Task: estimate the r²SCAN result for ThV2O7·2H2O (P-1, No. 2).
Answer: vibrational frequency with the highest IR intensity 742 cm-1, intensity of the strongest infrared line 2980 km/mol, total IR intensity 20410 km/mol and highest polar longitudinal optical phonon frequency 3707 cm-1

Q: What does r2SCAN+rVV10 and PBEsol+U give for Ni1 P1 S4 (P-1, No. 2)?
A: The vibrational frequency with the highest IR intensity is 601 cm-1, the intensity of the strongest infrared line is 975 km/mol, the total IR intensity is 3225 km/mol and the highest polar longitudinal optical phonon frequency is 640 cm-1.

Q: What does r²SCAN give for Na3Y(CO3)3 (Ama2)?
A: The vibrational frequency with the highest IR intensity is 1479 cm-1, the intensity of the strongest infrared line is 2781 km/mol, the total IR intensity is 10295 km/mol and the highest polar longitudinal optical phonon frequency is 1614 cm-1.

Task: estimate the r2SCAN+U and HSE06 result for Mo1 O4 Sc1 (Pbcn, No. 60).
Answer: vibrational frequency with the highest IR intensity 287 cm-1, intensity of the strongest infrared line 1240 km/mol, total IR intensity 10023 km/mol and highest polar longitudinal optical phonon frequency 815 cm-1

Task: estimate the r2SCAN+rVV10 and r2SCAN result for Ge1 In2 Te6 (C2/c, No. 15).
Answer: vibrational frequency with the highest IR intensity 185 cm-1, intensity of the strongest infrared line 242 km/mol, total IR intensity 1250 km/mol and highest polar longitudinal optical phonon frequency 242 cm-1

Task: estimate the r²SCAN result for Ba3 O9 Sc4 (R-3, No. 148).
Answer: vibrational frequency with the highest IR intensity 288 cm-1, intensity of the strongest infrared line 3666 km/mol, total IR intensity 16261 km/mol and highest polar longitudinal optical phonon frequency 724 cm-1

Task: estimate the r2SCAN+U and HSE06 result for Ag1 Co1 Cr1 F6 (P-31c, No. 163).
Answer: vibrational frequency with the highest IR intensity 504 cm-1, intensity of the strongest infrared line 810 km/mol, total IR intensity 2139 km/mol and highest polar longitudinal optical phonon frequency 593 cm-1

Task: estimate the r²SCAN result for LaCuS2 (P21/c).
Answer: vibrational frequency with the highest IR intensity 183 cm-1, intensity of the strongest infrared line 342 km/mol, total IR intensity 1646 km/mol and highest polar longitudinal optical phonon frequency 311 cm-1